Calculated properties

formula	symmetry	theory	result
A15 Mo3Si	Pm-3n	WC	electronic DOS in a window of about ±0.2 eV centered on the Fermi energy 0.496 states/eV per atom
tetragonal HfCoGe	P4/nmm	PBEsol+DMFT	largest screened d-shell local moment in the paramagnetic phase 0.243 μ_B; largest instantaneous d-shell magnetic moment 1.416 μ_B; mass enhancement factor 1.283